First-principles data

Si4 Ti1 Zr1(010) slab (space group P-1), 15.1 Å film by DFT (r2SCAN) => vacuum work function 3.80 eV
In2 Mg1 Sc3, (110) thin film, about 8 Å thick, with Ga for the outermost In by DFT (r2SCAN) => vacuum work function 3.82 eV